Calculated properties

- amorphous SiO2 bearing 4.1 Si-CH3 per nm², with adsorbed HfCl4, adsorbed without dissociation, 0.69/nm²: RPA@PBEsol//r²SCAN+rVV10 (remark: not checked against measurements; one small patch, and a learned potential made the glass; at best metastable, as a reacted form is lower in r2SCAN+rVV10) adsorbate binding energy E_b (more negative = stronger binding) -0.75 eV
- acetylacetone (enol) adsorbed on Si(100)-(2×1), with one H on each dimer atom, coverage 0.85 per nm², intact: HSE06-D3//r²SCAN+rVV10 (remark: not checked against measurements; at best metastable, as a reacted form is lower in r2SCAN+rVV10) adsorbate binding energy E_b (more negative = stronger binding) -0.44 eV
- Pt(MeCp)Me3 adsorbed on hydroxylated monoclinic HfO2(-111), with 2.3 terminal OH and 2.3 bridging OH per nm², adsorbed without dissociation, 0.76/nm²: RPBE-D3//r²SCAN+rVV10 (remark: not checked against measurements) adsorbate binding energy E_b (more negative = stronger binding) -0.90 eV
- Ru(C2H5)Cp(CO)2 adsorbed on Ru(10-15) precovered with 8.9 NH per nm², 1.69 nm² cell: optB88-vdW//rev-vdW-DF2 (remark: the same calculation in rev-vdW-DF2 missed its lab check on clean surfaces) adsorption energy ΔE_ads (exothermic negative) -1.55 eV
- Co(CO)3(NO) adsorbed on the hydroxylated α-Al2O3 (0001) surface (15.3 bridging OH nm⁻²), adsorbed without dissociation, 0.73/nm²: ωB97M-V//r²SCAN+rVV10 (remark: not checked against measurements) adsorbate binding energy E_b (more negative = stronger binding) -0.53 eV
- SiF2I2* on Si-terminated TiSi2(021) (C49 phase, cell with a < c < b): optB88-vdW//rev-vdW-DF2 (remark: the same calculation in rev-vdW-DF2 missed its lab check) adsorption energy ΔE_ads (exothermic negative) -0.55 eV, ΔE_form (ref. HF(g), SiH4(g), HI(g), H2(g)) -4.45 eV
- Mo(PhEt)2 adsorbed on Mo(111), PhEt: ethylbenzene: RPBE//rev-vdW-DF2 (remark: the same calculation in rev-vdW-DF2 missed its lab check; some starts fell apart, so it may be short-lived) adsorption energy ΔE_ads (exothermic negative) 0.34 eV, formation energy referenced to solid Mo and gas-phase CH4 and H2 19.14 eV